DFT results

compound	case	method	remark	QCC C_Q for Zn-67 [MHz]	EFG asymmetry parameter η
amorphous InGaZnO4	Zn atom (bonded to 5 O; 3.62 Å from the defect) at an O vacancy (charge +2; the missing O was bonded to 3 In and 1 Ga; nearest metals In at 2.2 Å, Ga at 2.4 Å, In at 2.4 Å, In at 2.6 Å and Ga at 3.4 Å)	r2SCAN	such values missed their lab check; a learned potential made the glass	37.9	0.25